r2SCAN meta-GGA predicts that Ca7B2 (Pmc2_1) (remark: the magnetic order is undecided) has a net moment of 0.01 μB/atom.
r2SCAN meta-GGA predicts that MoTcC2 (R-3m) has a net moment of 0.00 μB/atom.
r2SCAN+rVV10 gives Mn5PtAs2 (P4/nmm) a net moment of 0.00 μB/atom.
r2SCAN meta-GGA gives NaLiAlGe (P-3m1) a net moment of 0.00 μB/atom.